DFT results

hexagonal ZrNbTe$_{2}$ (P-6m2, hexagonal) / r²SCAN+rVV10 / total magnetic moment per atom 0.0 μB per atom